At the PBEsol on HSE06 geometries level, Al on Hf's site next to Y on Hf's site in HfO2 [Pca21] (charge -1, spin 1/2, about C1 symmetry, nucleus: Y with 7 O at 2.13 to 2.56 Å, part of the defect, 2.56 Å from the atom with the most spin) (remark: this charge is never the stable one; the electron may be partly the host's own) shows a site spin magnetisation (Voronoi-cell integration) of 0.002 electrons.
According to PBEsol on HSE06 geometries, the complex formed by a Cl substitutional on C and a vanadium substitutional on Si in 4H-carborundum (4H polytype, charge 0, spin 1, on the quasi-cubic site of C and the quasi-cubic site of Si, about Cs symmetry, nucleus: Si with 4 C at 1.85 to 1.93 Å, 2.7 Å from the atom with the most spin) has a site spin magnetisation (Voronoi-cell integration) of 0.025 electrons.